Relaxed structures from a DFT study of the reaction TaCl5 → TaCl4* + Cl* (dissociative adsorption) on bare Si(100), with buckled dimers (p(2×2))

They can include metastable forms, forms that only their symmetry keeps from distorting, and reference structures, such as a clean host or a free molecule. Many lattices were held, and may come from another functional. Learned potentials proposed many of the starting structures, and made any amorphous part.

A slab (5 Cl, 16 H, 56 Si and 1 Ta atoms), relaxed in r2SCAN+rVV10 with the first 32 atoms held:
78
Lattice="10.8715 0 0 0 10.8715 0 0 0 27.5" pbc="T T F"
H 0.814 0.797 6.007
H 6.227 0.815 6
H 1.92 1.904 6.007
H 7.338 1.927 6
H 3.515 3.532 6.007
H 8.969 3.509 6
H 4.622 4.638 6.007
H 10.08 4.62 6
H 6.25 6.233 6.007
H 0.791 6.251 6
H 7.356 7.339 6.007
H 1.903 7.362 6
H 3.533 8.945 6
H 8.951 8.968 6.007
H 4.644 10.056 6
H 10.057 10.074 6.007
Si 0 0 6.928
Si 5.436 0 6.928
Si 2.718 2.718 6.928
Si 8.154 2.718 6.928
Si 0 5.436 6.928
Si 5.436 5.436 6.928
Si 2.718 8.154 6.928
Si 8.154 8.154 6.928
Si 4.077 1.359 8.287
Si 9.513 1.359 8.287
Si 1.359 4.077 8.287
Si 6.795 4.077 8.287
Si 4.077 6.795 8.287
Si 9.513 6.795 8.287
Si 1.359 9.513 8.287
Si 6.795 9.513 8.287
Si 8.146 0.012 9.645
Si 5.476 2.687 9.644
Si 10.83 2.754 9.647
Si 8.179 5.4 9.634
Si 2.707 5.452 9.642
Si 0.047 8.112 9.641
Si 5.394 8.195 9.635
Si 2.715 10.868 9.65
Si 1.32 1.372 10.932
Si 4.094 4.074 10.911
Si 6.788 6.795 10.86
Si 9.547 9.504 10.902
Si 6.821 1.356 11.088
Si 9.498 4.078 11.111
Si 1.376 6.769 11.096
Si 4.05 9.526 11.082
Si 2.717 2.73 12.229
Si 5.467 5.443 12.212
Si 8.195 8.091 12.155
Si 10.852 0.001 12.283
Si 5.425 0.012 12.461
Si 8.16 2.699 12.537
Si 10.87 5.434 12.507
Si 2.699 8.173 12.5
Si 6.91 9.416 13.573
Si 4.053 1.487 13.734
Si 6.669 4.125 13.739
Si 4.189 6.767 13.715
Si 9.504 6.949 13.73
Si 9.623 1.305 13.829
Si 1.34 3.917 13.771
Si 1.18 9.476 13.797
Si 1.997 0.665 14.488
Si 3.408 4.707 14.503
Si 8.763 10.182 14.783
Si 7.736 5.898 14.879
Si 6.043 7.661 14.911
Si 5 3.159 15.126
Si 0.447 2.249 15.213
Si 10.438 8.521 15.267
Cl 8.282 5.317 16.796
Cl 7.632 10.449 16.753
Cl 4.384 10.704 16.983
Ta 5.616 8.803 17.144
Cl 3.859 7.44 17.554
Cl 6.91 8.026 18.819

A slab (5 Cl, 16 H, 56 Si and 1 Ta atoms), relaxed in r2SCAN+rVV10 with the first 32 atoms held:
78
Lattice="10.8715 0 0 0 10.8715 0 0 0 27.5" pbc="T T F"
H 0.814 0.797 6.007
H 6.227 0.815 6
H 1.92 1.904 6.007
H 7.338 1.927 6
H 3.515 3.532 6.007
H 8.969 3.509 6
H 4.622 4.638 6.007
H 10.08 4.62 6
H 6.25 6.233 6.007
H 0.791 6.251 6
H 7.356 7.339 6.007
H 1.903 7.362 6
H 3.533 8.945 6
H 8.951 8.968 6.007
H 4.644 10.056 6
H 10.057 10.074 6.007
Si 0 0 6.928
Si 5.436 0 6.928
Si 2.718 2.718 6.928
Si 8.154 2.718 6.928
Si 0 5.436 6.928
Si 5.436 5.436 6.928
Si 2.718 8.154 6.928
Si 8.154 8.154 6.928
Si 4.077 1.359 8.287
Si 9.513 1.359 8.287
Si 1.359 4.077 8.287
Si 6.795 4.077 8.287
Si 4.077 6.795 8.287
Si 9.513 6.795 8.287
Si 1.359 9.513 8.287
Si 6.795 9.513 8.287
Si 8.133 0.012 9.644
Si 5.464 2.686 9.639
Si 10.86 2.742 9.647
Si 8.165 5.424 9.642
Si 2.69 5.464 9.64
Si 0.032 8.124 9.643
Si 5.399 8.183 9.642
Si 2.744 10.846 9.641
Si 1.384 1.362 10.922
Si 4.084 4.082 10.89
Si 6.784 6.809 10.918
Si 9.52 9.505 10.912
Si 6.785 1.338 11.086
Si 9.515 4.091 11.066
Si 1.366 6.8 11.101
Si 4.056 9.502 11.093
Si 2.747 2.74 12.248
Si 5.38 5.477 12.223
Si 0.04 10.842 12.225
Si 8.155 8.157 12.256
Si 8.162 2.716 12.441
Si 10.852 5.44 12.487
Si 2.707 8.159 12.529
Si 5.428 10.848 12.497
Si 9.582 1.307 13.712
Si 1.462 4.075 13.729
Si 6.73 4.126 13.693
Si 3.93 1.307 13.782
Si 4.154 6.739 13.769
Si 9.505 6.917 13.779
Si 6.754 9.346 13.775
Si 1.266 9.592 13.77
Si 0.784 1.997 14.513
Si 4.711 3.352 14.514
Si 7.41 6.205 14.502
Si 8.836 10.105 14.46
Si 3.137 5.037 15.058
Si 10.448 8.607 15.116
Si 2.276 0.354 15.178
Si 5.796 7.715 15.199
Cl 0.187 5.271 16.68
Cl 2.421 7.687 16.944
Cl 2.43 3.119 17.74
Ta 2.356 5.454 17.657
Cl 4.635 5.527 18.077
Cl 1.556 5.855 19.77

A slab (5 Cl, 16 H, 56 Si and 1 Ta atoms), relaxed in r2SCAN+rVV10 with the first 32 atoms held:
78
Lattice="10.8715 0 0 0 10.8715 0 0 0 27.5" pbc="T T F"
H 0.814 0.798 6.007
H 6.227 0.815 6
H 1.92 1.904 6.007
H 7.338 1.927 6
H 3.515 3.532 6.007
H 8.969 3.509 6
H 4.622 4.638 6.007
H 10.08 4.62 6
H 6.25 6.233 6.007
H 0.791 6.251 6
H 7.356 7.339 6.007
H 1.903 7.362 6
H 3.533 8.945 6
H 8.951 8.968 6.007
H 4.644 10.056 6
H 10.057 10.074 6.007
Si 0 0 6.928
Si 5.436 0 6.928
Si 2.718 2.718 6.928
Si 8.154 2.718 6.928
Si 0 5.436 6.928
Si 5.436 5.436 6.928
Si 2.718 8.154 6.928
Si 8.154 8.154 6.928
Si 4.077 1.359 8.287
Si 9.513 1.359 8.287
Si 1.359 4.077 8.287
Si 6.795 4.077 8.287
Si 4.077 6.795 8.287
Si 9.513 6.795 8.287
Si 1.359 9.513 8.287
Si 6.795 9.513 8.287
Si 8.149 0.005 9.647
Si 5.476 2.678 9.637
Si 10.836 2.759 9.639
Si 8.166 5.426 9.644
Si 2.698 5.456 9.64
Si 0.046 8.109 9.643
Si 5.396 8.19 9.639
Si 2.729 10.86 9.645
Si 1.345 1.382 10.909
Si 4.088 4.066 10.886
Si 6.774 6.809 10.908
Si 9.541 9.485 10.912
Si 6.813 1.342 11.083
Si 9.51 4.102 11.085
Si 1.375 6.781 11.108
Si 4.052 9.516 11.086
Si 0.006 0.003 12.239
Si 2.705 2.753 12.217
Si 5.402 5.45 12.214
Si 8.153 8.147 12.24
Si 8.174 2.713 12.469
Si 0 5.435 12.52
Si 2.72 8.154 12.521
Si 5.441 10.853 12.47
Si 4.03 1.445 13.686
Si 6.71 4.126 13.682
Si 9.659 1.37 13.754
Si 1.382 3.94 13.765
Si 4.217 6.773 13.763
Si 9.514 6.942 13.783
Si 6.787 9.369 13.752
Si 1.21 9.513 13.781
Si 1.972 0.718 14.518
Si 7.439 6.18 14.52
Si 8.838 10.19 14.489
Si 3.274 4.883 14.818
Si 4.947 3.211 14.939
Si 0.41 2.314 15.216
Si 5.845 7.745 15.212
Si 10.41 8.616 15.216
Cl 3.127 5.039 16.978
Cl 3.4 1.524 17.375
Cl 6.655 4.764 17.356
Ta 5.131 3.04 17.626
Cl 6.708 1.456 17.855
Cl 4.406 3.788 19.671

A slab (5 Cl, 16 H, 56 Si and 1 Ta atoms), relaxed in r2SCAN+rVV10 with the first 32 atoms held:
78
Lattice="10.8715 0 0 0 10.8715 0 0 0 27.5" pbc="T T F"
H 0.814 0.797 6.007
H 6.227 0.815 6
H 1.92 1.904 6.007
H 7.338 1.927 6
H 3.515 3.532 6.007
H 8.969 3.509 6
H 4.622 4.638 6.007
H 10.08 4.62 6
H 6.25 6.233 6.007
H 0.791 6.251 6
H 7.356 7.339 6.007
H 1.903 7.362 6
H 3.533 8.945 6
H 8.951 8.968 6.007
H 4.644 10.056 6
H 10.057 10.074 6.007
Si 0 0 6.928
Si 5.436 0 6.928
Si 2.718 2.718 6.928
Si 8.154 2.718 6.928
Si 0 5.436 6.928
Si 5.436 5.436 6.928
Si 2.718 8.154 6.928
Si 8.154 8.154 6.928
Si 4.077 1.359 8.287
Si 9.513 1.359 8.287
Si 1.359 4.077 8.287
Si 6.795 4.077 8.287
Si 4.077 6.795 8.287
Si 9.513 6.795 8.287
Si 1.359 9.513 8.287
Si 6.795 9.513 8.287
Si 8.137 0.017 9.638
Si 5.477 2.68 9.643
Si 10.829 2.76 9.647
Si 2.712 5.444 9.643
Si 8.168 5.42 9.64
Si 0.04 8.113 9.642
Si 5.396 8.193 9.64
Si 2.725 10.861 9.644
Si 1.341 1.377 10.91
Si 4.094 4.054 10.911
Si 6.765 6.793 10.896
Si 9.522 9.501 10.894
Si 6.816 1.346 11.095
Si 9.491 4.095 11.101
Si 1.381 6.776 11.088
Si 4.065 9.533 11.087
Si 2.715 2.713 12.229
Si 5.452 5.416 12.234
Si 8.154 8.133 12.19
Si 10.862 10.866 12.23
Si 5.412 0.026 12.496
Si 8.141 2.723 12.516
Si 0.022 5.423 12.495
Si 2.728 8.161 12.49
Si 1.415 3.94 13.725
Si 4.127 6.663 13.71
Si 9.527 6.969 13.689
Si 6.869 9.438 13.698
Si 1.241 9.532 13.741
Si 9.675 1.39 13.767
Si 4.095 1.543 13.783
Si 6.605 4.062 13.772
Si 2.035 0.73 14.478
Si 8.928 10.191 14.49
Si 7.727 5.89 14.751
Si 3.215 4.863 14.925
Si 5.938 7.62 14.914
Si 0.47 2.305 15.172
Si 10.463 8.585 15.156
Si 4.966 3.188 15.269
Cl 2.377 5.605 16.694
Cl 8.431 5.482 16.774
Ta 6.458 7.175 17.297
Cl 8.208 8.529 17.844
Cl 5.494 5.214 17.92
Cl 4.888 8.475 18.275

A slab (5 Cl, 16 H, 56 Si and 1 Ta atoms), relaxed in r2SCAN+rVV10 with the first 32 atoms held:
78
Lattice="10.8715 0 0 0 10.8715 0 0 0 27.5" pbc="T T F"
H 0.814 0.797 6.007
H 6.227 0.815 6
H 1.92 1.904 6.007
H 7.338 1.927 6
H 3.515 3.532 6.007
H 8.969 3.509 6
H 4.622 4.638 6.007
H 10.08 4.62 6
H 6.25 6.233 6.007
H 0.791 6.251 6
H 7.356 7.339 6.007
H 1.903 7.362 6
H 3.533 8.945 6
H 8.951 8.968 6.007
H 4.644 10.056 6
H 10.057 10.074 6.007
Si 0 0 6.928
Si 5.436 0 6.928
Si 2.718 2.718 6.928
Si 8.154 2.718 6.928
Si 0 5.436 6.928
Si 5.436 5.436 6.928
Si 2.718 8.154 6.928
Si 8.154 8.154 6.928
Si 4.077 1.359 8.287
Si 9.513 1.359 8.287
Si 1.359 4.077 8.287
Si 6.795 4.077 8.287
Si 4.077 6.795 8.287
Si 9.513 6.795 8.287
Si 1.359 9.513 8.287
Si 6.795 9.513 8.287
Si 8.143 0.011 9.646
Si 5.477 2.677 9.643
Si 10.828 2.763 9.641
Si 2.707 5.444 9.645
Si 8.176 5.416 9.635
Si 0.036 8.112 9.644
Si 5.394 8.198 9.634
Si 2.724 10.867 9.646
Si 1.333 1.385 10.908
Si 4.095 4.056 10.908
Si 6.783 6.809 10.872
Si 9.523 9.492 10.914
Si 6.82 1.347 11.096
Si 9.497 4.091 11.103
Si 1.369 6.77 11.09
Si 4.06 9.533 11.086
Si 10.868 0 12.235
Si 2.719 2.717 12.241
Si 5.473 5.421 12.193
Si 8.161 8.114 12.213
Si 5.43 0.01 12.492
Si 8.154 2.72 12.516
Si 10.87 5.436 12.514
Si 2.71 8.16 12.476
Si 6.668 4.126 13.741
Si 4.184 6.738 13.672
Si 9.476 6.926 13.749
Si 6.84 9.403 13.708
Si 1.225 9.515 13.749
Si 9.665 1.366 13.776
Si 4.085 1.509 13.77
Si 1.346 3.921 13.777
Si 2.036 0.691 14.506
Si 3.42 4.692 14.483
Si 8.907 10.159 14.493
Si 7.691 5.907 14.908
Si 5.947 7.601 14.975
Si 0.456 2.259 15.226
Si 5.026 3.17 15.185
Si 10.454 8.569 15.174
Cl 3.095 8.179 16.557
Cl 8.225 5.322 16.828
Ta 5.25 8.626 17.287
Cl 4.849 10.868 17.327
Cl 7.527 8.9 17.492
Cl 5.114 7.183 19.018

A slab (5 Cl, 16 H, 56 Si and 1 Ta atoms), relaxed in r2SCAN+rVV10 with the first 32 atoms held:
78
Lattice="10.8715 0 0 0 10.8715 0 0 0 27.5" pbc="T T F"
H 0.814 0.797 6.007
H 6.227 0.815 6
H 1.92 1.904 6.007
H 7.338 1.927 6
H 3.515 3.532 6.007
H 8.969 3.509 6
H 4.622 4.638 6.007
H 10.08 4.62 6
H 6.25 6.233 6.007
H 0.791 6.251 6
H 7.356 7.339 6.007
H 1.903 7.362 6
H 3.533 8.945 6
H 8.951 8.968 6.007
H 4.644 10.056 6
H 10.057 10.074 6.007
Si 0 0 6.928
Si 5.436 0 6.928
Si 2.718 2.718 6.928
Si 8.154 2.718 6.928
Si 0 5.436 6.928
Si 5.436 5.436 6.928
Si 2.718 8.154 6.928
Si 8.154 8.154 6.928
Si 4.077 1.359 8.287
Si 9.513 1.359 8.287
Si 1.359 4.077 8.287
Si 6.795 4.077 8.287
Si 4.077 6.795 8.287
Si 9.513 6.795 8.287
Si 1.359 9.513 8.287
Si 6.795 9.513 8.287
Si 8.144 0.012 9.647
Si 5.478 2.677 9.642
Si 10.827 2.762 9.642
Si 2.706 5.446 9.645
Si 8.177 5.415 9.635
Si 0.035 8.113 9.644
Si 5.393 8.198 9.635
Si 2.723 10.867 9.646
Si 1.332 1.385 10.91
Si 4.096 4.058 10.905
Si 6.785 6.809 10.869
Si 9.525 9.494 10.916
Si 6.82 1.349 11.097
Si 9.497 4.091 11.105
Si 1.367 6.771 11.091
Si 4.059 9.533 11.087
Si 2.718 2.721 12.239
Si 5.478 5.42 12.19
Si 8.16 8.115 12.212
Si 0 10.87 12.243
Si 5.43 0.011 12.49
Si 8.154 2.721 12.521
Si 10.869 5.436 12.515
Si 2.709 8.158 12.477
Si 6.666 4.127 13.747
Si 4.187 6.735 13.664
Si 9.473 6.928 13.75
Si 6.839 9.402 13.706
Si 9.667 1.366 13.781
Si 4.082 1.511 13.765
Si 1.347 3.922 13.779
Si 1.226 9.509 13.759
Si 2.035 0.69 14.506
Si 3.423 4.69 14.483
Si 8.903 10.159 14.499
Si 7.687 5.912 14.914
Si 5.941 7.605 14.975
Si 0.456 2.261 15.233
Si 5.027 3.164 15.192
Si 10.449 8.566 15.182
Cl 3.089 7.918 16.649
Cl 8.226 5.349 16.839
Ta 5.21 8.589 17.299
Cl 4.64 10.789 17.266
Cl 7.469 9.025 17.474
Cl 5.215 7.22 19.098

A slab (5 Cl, 16 H, 56 Si and 1 Ta atoms), relaxed in r2SCAN+rVV10 with the first 32 atoms held:
78
Lattice="10.8715 0 0 0 10.8715 0 0 0 27.5" pbc="T T F"
H 0.814 0.798 6.007
H 6.227 0.815 6
H 1.92 1.904 6.007
H 7.338 1.927 6
H 3.515 3.532 6.007
H 8.969 3.509 6
H 4.622 4.638 6.007
H 10.08 4.62 6
H 6.25 6.233 6.007
H 0.791 6.251 6
H 7.356 7.339 6.007
H 1.903 7.362 6
H 3.533 8.945 6
H 8.951 8.968 6.007
H 4.644 10.056 6
H 10.057 10.074 6.007
Si 0 0 6.928
Si 5.436 0 6.928
Si 2.718 2.718 6.928
Si 8.154 2.718 6.928
Si 0 5.436 6.928
Si 5.436 5.436 6.928
Si 2.718 8.154 6.928
Si 8.154 8.154 6.928
Si 4.077 1.359 8.287
Si 9.513 1.359 8.287
Si 1.359 4.077 8.287
Si 6.795 4.077 8.287
Si 4.077 6.795 8.287
Si 9.513 6.795 8.287
Si 1.359 9.513 8.287
Si 6.795 9.513 8.287
Si 8.146 0.004 9.641
Si 5.476 2.678 9.644
Si 10.83 2.759 9.642
Si 8.173 5.419 9.642
Si 2.704 5.452 9.634
Si 0.036 8.111 9.646
Si 5.399 8.196 9.641
Si 2.727 10.865 9.645
Si 1.334 1.377 10.909
Si 4.088 4.072 10.896
Si 6.795 6.822 10.897
Si 9.528 9.495 10.918
Si 6.814 1.331 11.085
Si 9.499 4.09 11.101
Si 1.378 6.771 11.09
Si 4.059 9.528 11.089
Si 0.004 0 12.238
Si 2.715 2.733 12.219
Si 5.458 5.432 12.195
Si 8.194 8.109 12.242
Si 5.424 0.001 12.495
Si 8.159 2.69 12.492
Si 0.004 5.442 12.505
Si 2.693 8.18 12.492
Si 9.656 1.317 13.739
Si 4.057 1.508 13.732
Si 6.652 4.084 13.684
Si 4.152 6.737 13.7
Si 6.884 9.419 13.708
Si 1.332 3.913 13.763
Si 9.534 6.948 13.772
Si 1.183 9.497 13.78
Si 1.999 0.687 14.468
Si 3.409 4.673 14.491
Si 7.777 5.799 14.826
Si 8.793 10.268 14.812
Si 6.038 7.501 14.888
Si 5.021 3.153 15.143
Si 0.427 2.247 15.192
Si 10.456 8.563 15.293
Cl 4.639 10.609 16.538
Cl 7.855 0.173 16.683
Cl 8.317 5.046 16.68
Ta 6.237 8.988 16.877
Cl 8.083 8.138 17.903
Cl 4.84 7.824 18.219
